Simulation summary

r²SCAN run on DyCuOSe in P4/nmm, #129 finished: mean phonon frequency ⟨ω⟩ for Dy atoms = 131 cm^-1, mean phonon frequency ⟨ω⟩ for Cu atoms = 93 cm^-1, mean phonon frequency ⟨ω⟩ for O atoms = 447 cm^-1, mean phonon frequency ⟨ω⟩ for Se atoms = 141 cm^-1
r2SCAN+U run on NiU2O6 in P321, #150 finished: mean phonon frequency ⟨ω⟩ for Ni atoms = 212 cm^-1, mean phonon frequency ⟨ω⟩ for U atoms = 146 cm^-1, mean phonon frequency ⟨ω⟩ for O atoms = 374 cm^-1
r²SCAN run on ordered Ca2Ge0.5Si0.5 in R-3m, #166 finished: mean phonon frequency ⟨ω⟩ for Ca atoms = 156 cm^-1, mean phonon frequency ⟨ω⟩ for Ge atoms = 129 cm^-1, mean phonon frequency ⟨ω⟩ for Si atoms = 215 cm^-1
r2SCAN+rVV10 run on Tl2Sr3I8 in C2/m finished: mean phonon frequency ⟨ω⟩ for Tl atoms = 39 cm^-1, mean phonon frequency ⟨ω⟩ for Sr atoms = 106 cm^-1, mean phonon frequency ⟨ω⟩ for I atoms = 62 cm^-1
r2SCAN+rVV10 run on MgHg3Se4 in I-42m finished: average phonon frequency ⟨ω⟩ = 124 cm^-1, equivalent Debye temperature for the first phonon frequency moment = 237 K, widest gap in the phonon density of states = 95 cm^-1, zero-point energy = 23.0 meV/atom, cv at 298 K = 0.203 J g⁻¹ K⁻¹
r²SCAN run on PbAlO(BO3) in Pnma, #62 finished: mean phonon frequency ⟨ω⟩ for Pb atoms = 95 cm^-1, mean phonon frequency ⟨ω⟩ for Al atoms = 407 cm^-1, mean phonon frequency ⟨ω⟩ for B atoms = 905 cm^-1, mean phonon frequency ⟨ω⟩ for O atoms = 517 cm^-1
r²SCAN run on LaAuO2 in P63/mmc finished: mean phonon frequency ⟨ω⟩ for La atoms = 124 cm^-1, mean phonon frequency ⟨ω⟩ for Au atoms = 85 cm^-1, mean phonon frequency ⟨ω⟩ for O atoms = 394 cm^-1
r²SCAN run on Sr2AuF6 in Cmce, #64 finished: mean phonon frequency ⟨ω⟩ for Sr atoms = 145 cm^-1, mean phonon frequency ⟨ω⟩ for Au atoms = 109 cm^-1, mean phonon frequency ⟨ω⟩ for F atoms = 251 cm^-1
r²SCAN run on Cu2O3 in Ia-3 finished: average phonon frequency ⟨ω⟩ = 341 cm^-1, equivalent Debye temperature for the first phonon frequency moment = 654 K, widest gap in the phonon density of states = 23 cm^-1, zero-point energy = 63.4 meV/atom, cv at 298 K = 0.558 J g⁻¹ K⁻¹
r2SCAN+rVV10 run on MnPSe3 in C2/m, #12 finished: mean phonon frequency ⟨ω⟩ for Mn atoms = 130 cm^-1, mean phonon frequency ⟨ω⟩ for P atoms = 378 cm^-1, mean phonon frequency ⟨ω⟩ for Se atoms = 140 cm^-1
r²SCAN run on Ag2CuPO4 in P1 finished: mean phonon frequency ⟨ω⟩ for Ag atoms = 82 cm^-1, mean phonon frequency ⟨ω⟩ for Cu atoms = 170 cm^-1, mean phonon frequency ⟨ω⟩ for P atoms = 604 cm^-1, mean phonon frequency ⟨ω⟩ for O atoms = 474 cm^-1
r2SCAN+rVV10 run on BaFe2Se3 in Pm, #6 finished: mean phonon frequency ⟨ω⟩ for Ba atoms = 63 cm^-1, mean phonon frequency ⟨ω⟩ for Fe atoms = 197 cm^-1, mean phonon frequency ⟨ω⟩ for Se atoms = 136 cm^-1